Compound, Case, Method, Remark, Result
2H-MoS2 (P63/mmc) with 6.25% of the S atoms replaced by As (2.3×10²¹ cm⁻³), "bulk layered structure, periodically repeated neutral impurities, r2SCAN+rVV10 lattice of the pure host, spin-orbit coupling not included", HSE06 on r2SCAN+rVV10 geometries, not checked against measurements, "energy of the VBM above the Fermi level for the undoped host at the same hole concentration, assuming rigid bands 0.717 eV; rigid-band DOS at EF of the host at the same p-type carrier concentration 9.9e+21 per eV per cm³"
"GaN:Zn (P6_3mc, N_Zn = 9.2×10²⁰ cm⁻³, substitutional on 2.08% of the Ga sublattice)", "neutral dopants on a regular lattice, r2SCAN cell of the dopant-free crystal, SOC off", r2SCAN, not checked against measurements, EV − EF 0.106 eV; EC − EF 2.377 eV
InP (F-43m) at a substitutional Cd doping level of 6.1×10²⁰ cm⁻³ (In-site dopant fraction x = 3.12%), "regular array of uncharged dopant atoms, r2SCAN+rVV10-optimized cell of the undoped host, spin-orbit effects omitted", LAK on r2SCAN geometries, not checked against measurements, "energy of the VBM above the Fermi level for the undoped host at the same hole concentration, assuming rigid bands 0.166 eV; rigid-band DOS at EF of the host at the same p-type carrier concentration 5.7e+21 per eV per cm³"
SiGe (F-43m) with B on 0.926% of the Ge sites (2.2×10²⁰ cm⁻³), "ordered alloy, periodic array of neutral dopants, at the undoped r2SCAN lattice, no spin-orbit coupling", r2SCAN, not checked against measurements, hole Fermi energy (Ev − EF) with the acceptors replaced by host atoms and their holes compensated by jellium 0.137 eV
bulk Si (Fd-3m) containing In_Si defects at a site fraction of 0.463% (2.3×10²⁰ cm⁻³), "neutral dopants on a regular lattice, r2SCAN cell of the dopant-free crystal, SOC off", LAK on r2SCAN geometries, not checked against measurements, EV − EF 0.094 eV; EC − EF 1.147 eV
GaN (P63mc) with Zn on 2.78% of the Ga sites (1.2×10²¹ cm⁻³), "periodic array of neutral dopants, at the undoped r2SCAN lattice, no spin-orbit coupling", r2SCAN, not checked against measurements, "energy of the VBM above the Fermi level for the undoped host at the same hole concentration, assuming rigid bands 0.160 eV; rigid-band DOS at EF of the host at the same p-type carrier concentration 1.2e+22 per eV per cm³"
P63mc 4H-SiC with 0.781% substitution of Si by Al (3.8×10²⁰ cm⁻³), "dopants: neutral and periodic, site: hexagonal, neighbors: 4 C, lattice: undoped r2SCAN, site symmetry: 3m, SOC: off", r2SCAN, "not checked against measurements; another form is close in energy, and other methods may prefer it", EV − EF 0.072 eV; EC − EF 2.636 eV
InAs (F-43m) at a substitutional Be doping level of 6.6×10²⁰ cm⁻³ (In-site dopant fraction x = 3.7%), "regular array of uncharged dopant atoms, r2SCAN+rVV10-optimized cell of the undoped host, spin-orbit effects omitted", LAK on r2SCAN geometries, not checked against measurements, "energy of the VBM above the Fermi level for the undoped host at the same hole concentration, assuming rigid bands 0.196 eV; rigid-band DOS at EF of the host at the same p-type carrier concentration 5.2e+21 per eV per cm³"
c-Si (Fd-3m) containing 1.5×10²¹ Tl atoms per cm³ on lattice sites (3.12 at.%), "neutral dopants on a regular lattice, r2SCAN cell of the dopant-free crystal, SOC off", HSE06 on r2SCAN geometries, not checked against measurements, EV − EF 0.339 eV; EC − EF 1.187 eV
"Si-substituted InP (F-43m, P-site dopant fraction 6.25%, dopant concentration 1.2×10²¹ cm⁻³)", "regular array of uncharged dopant atoms, r2SCAN+rVV10-optimized cell of the undoped host, spin-orbit effects omitted", r2SCAN, not checked against measurements, "energy of the VBM above the Fermi level for the undoped host at the same hole concentration, assuming rigid bands 0.273 eV; rigid-band DOS at EF of the host at the same p-type carrier concentration 7.1e+21 per eV per cm³"
P63mc 4H-SiC with 1.56% substitution of Si by B (7.6×10²⁰ cm⁻³), "dopants: neutral and periodic, site: hexagonal, neighbors: 4 C, lattice: undoped r2SCAN, site symmetry: 3m, SOC: off", r2SCAN, "not checked against measurements; another form is close in energy, and other methods may prefer it", hole Fermi energy (Ev − EF) with the acceptors replaced by host atoms and their holes compensated by jellium 0.134 eV
hexagonal 2H-MoS2 (P63/mmc) with S sites 2.08% occupied by As (7.7×10²⁰ dopants/cm³), "bulk layered structure, periodically repeated neutral impurities, r2SCAN+rVV10 lattice of the pure host, spin-orbit coupling not included", TASK on r2SCAN+rVV10 geometries, not checked against measurements, "energy of the VBM above the Fermi level for the undoped host at the same hole concentration, assuming rigid bands 0.400 eV; rigid-band DOS at EF of the host at the same p-type carrier concentration 3.2e+21 per eV per cm³"
bulk Si (Fd-3m) containing Tl_Si defects at a site fraction of 1.56% (7.7×10²⁰ cm⁻³), "neutral dopants on a regular lattice, r2SCAN cell of the dopant-free crystal, SOC off", HSE06 on r2SCAN geometries, not checked against measurements, EV − EF 0.226 eV; EC − EF 1.147 eV
InP (F-43m) at a substitutional Si doping level of 7.3×10²⁰ cm⁻³ (P-site dopant fraction x = 3.7%), "regular array of uncharged dopant atoms, r2SCAN+rVV10-optimized cell of the undoped host, spin-orbit effects omitted", HSE06 on r2SCAN geometries, not checked against measurements, hole Fermi energy (Ev − EF) with the acceptors replaced by host atoms and their holes compensated by jellium 0.211 eV
hexagonal 2H-WSe2 (P63/mmc) with Se sites 1.56% occupied by P (5.0×10²⁰ dopants/cm³), "bulk layered structure, periodically repeated neutral impurities, r2SCAN+rVV10 lattice of the pure host, spin-orbit coupling not included", TASK on r2SCAN+rVV10 geometries, not checked against measurements; the sampled k-points may miss some valleys, EV − EF 0.237 eV; EC − EF 1.561 eV
SiGe (F-43m) at a substitutional Al doping level of 2.2×10²⁰ cm⁻³ (Ge-site dopant fraction x = 0.926%), "ordered alloy, neutral dopants in a periodic supercell, undoped r2SCAN lattice parameters, without SOC", r2SCAN, not checked against measurements, EV − EF 0.133 eV; EC − EF 0.885 eV
c-Si (Fd-3m) containing 1.5×10²¹ Ga atoms per cm³ on lattice sites (3.12 at.%), "neutral dopants on a regular lattice, r2SCAN cell of the dopant-free crystal, SOC off", LAK on r2SCAN geometries, not checked against measurements, hole Fermi energy (Ev − EF) with the acceptors replaced by host atoms and their holes compensated by jellium 0.390 eV
GaN (P63mc) with Cd on 2.08% of the Ga sites (9.2×10²⁰ cm⁻³), "periodic array of neutral dopants, at the undoped r2SCAN lattice, no spin-orbit coupling", LAK on r2SCAN geometries, not checked against measurements, EV − EF 0.070 eV; EC − EF 2.683 eV
hexagonal 2H-WS2 (P63/mmc) with W sites 4.17% occupied by V (7.7×10²⁰ dopants/cm³), "bulk layered structure, periodically repeated neutral impurities, r2SCAN+rVV10 lattice of the pure host, spin-orbit coupling not included", LAK on r2SCAN+rVV10 geometries, not checked against measurements, hole Fermi energy (Ev − EF) with the acceptors replaced by host atoms and their holes compensated by jellium 0.437 eV
Ge (Fd-3m) with Tl on 1.56% of the Ge sites (6.8×10²⁰ cm⁻³), "periodic array of neutral dopants, at the undoped r2SCAN lattice, no spin-orbit coupling, conduction band edge taken at L", r2SCAN, not checked against measurements, EV − EF 0.308 eV; EC − EF 0.649 eV
"In-substituted SiGe (F-43m, Ge-site dopant fraction 6.25%, dopant concentration 1.5×10²¹ cm⁻³)", "ordered alloy, neutral dopants in a periodic supercell, undoped r2SCAN lattice parameters, without SOC", HSE06 on r2SCAN geometries, not checked against measurements, hole Fermi energy (Ev − EF) with the acceptors replaced by host atoms and their holes compensated by jellium 0.450 eV
2H-MoS2 (P63/mmc) with As on 1% of the S sites (3.7×10²⁰ cm⁻³), "bulk layered crystal, periodic array of neutral dopants, at the undoped r2SCAN+rVV10 lattice, no spin-orbit coupling", r2SCAN on r2SCAN+rVV10 geometries, not checked against measurements, hole Fermi energy (Ev − EF) with the acceptors replaced by host atoms and their holes compensated by jellium 0.240 eV
2H-MoSe2 (P63/mmc) with 12.5% of the Mo atoms replaced by Ta (2.0×10²¹ cm⁻³), "bulk layered structure, periodically repeated neutral impurities, r2SCAN+rVV10 lattice of the pure host, spin-orbit coupling not included", TASK on r2SCAN+rVV10 geometries, not checked against measurements; the sampled k-points may miss some valleys, hole Fermi energy (Ev − EF) with the acceptors replaced by host atoms and their holes compensated by jellium 0.479 eV
bulk Ge (Fd-3m) containing Ga_Ge defects at a site fraction of 0.463% (2.0×10²⁰ cm⁻³), "periodically doped with neutral impurities, r2SCAN cell parameters from before doping, excluding SOC, CB edge read at the L point", r2SCAN, not checked against measurements, hole Fermi energy (Ev − EF) with the acceptors replaced by host atoms and their holes compensated by jellium 0.153 eV
"Mg-substituted GaAs (F-43m, Ga-site dopant fraction 6.25%, dopant concentration 1.4×10²¹ cm⁻³)", "neutral dopants on a regular lattice, r2SCAN cell of the dopant-free crystal, SOC off", LAK on r2SCAN geometries, not checked against measurements, "energy of the VBM above the Fermi level for the undoped host at the same hole concentration, assuming rigid bands 0.342 eV; rigid-band DOS at EF of the host at the same p-type carrier concentration 6.5e+21 per eV per cm³"
"Ge-substituted InAs (F-43m, As-site dopant fraction 6.25%, dopant concentration 1.1×10²¹ cm⁻³)", "regular array of uncharged dopant atoms, r2SCAN+rVV10-optimized cell of the undoped host, spin-orbit effects omitted", HSE06 on r2SCAN geometries, not checked against measurements, hole Fermi energy (Ev − EF) with the acceptors replaced by host atoms and their holes compensated by jellium 0.299 eV
InP (F-43m) with Ge on 3.7% of the P sites (7.3×10²⁰ cm⁻³), "periodic array of neutral dopants, at the undoped r2SCAN+rVV10 lattice, no spin-orbit coupling", r2SCAN, not checked against measurements, EV − EF 0.190 eV; EC − EF 1.103 eV
Si3Ge (P-4m2) with Al on 0.694% of the Si sites (2.5×10²⁰ cm⁻³), "ordered alloy, periodic array of neutral dopants, site beside 2 Si and 2 Ge, at the undoped r2SCAN lattice, site symmetry mm2, no spin-orbit coupling", TASK on r2SCAN geometries, "not checked against measurements; another form is close in energy, and other methods may prefer it", hole Fermi energy (Ev − EF) with the acceptors replaced by host atoms and their holes compensated by jellium 0.164 eV
"Zn-substituted GaAs (F-43m, Ga-site dopant fraction 6.25%, dopant concentration 1.4×10²¹ cm⁻³)", "neutral dopants on a regular lattice, r2SCAN cell of the dopant-free crystal, SOC off", LAK on r2SCAN geometries, not checked against measurements, hole Fermi energy (Ev − EF) with the acceptors replaced by host atoms and their holes compensated by jellium 0.340 eV
SiGe (F-43m) at a substitutional In doping level of 2.2×10²⁰ cm⁻³ (Si-site dopant fraction x = 0.926%), "ordered alloy, neutral dopants in a periodic supercell, undoped r2SCAN lattice parameters, without SOC", r2SCAN, not checked against measurements, "energy of the VBM above the Fermi level for the undoped host at the same hole concentration, assuming rigid bands 0.137 eV; rigid-band DOS at EF of the host at the same p-type carrier concentration 2.5e+21 per eV per cm³"
SiGe (F-43m) at a substitutional Ga doping level of 7.3×10²⁰ cm⁻³ (Ge-site dopant fraction x = 3.12%), "ordered alloy, neutral dopants in a periodic supercell, undoped r2SCAN lattice parameters, without SOC", HSE06 on r2SCAN geometries, not checked against measurements, "energy of the VBM above the Fermi level for the undoped host at the same hole concentration, assuming rigid bands 0.291 eV; rigid-band DOS at EF of the host at the same p-type carrier concentration 4e+21 per eV per cm³"
GaN (P63mc) with Be on 6.25% of the Ga sites (2.7×10²¹ cm⁻³), "periodic array of neutral dopants, at the undoped r2SCAN lattice, no spin-orbit coupling", LAK on r2SCAN geometries, not checked against measurements; the Fermi level is uncertain, EV − EF 0.233 eV; EC − EF 2.960 eV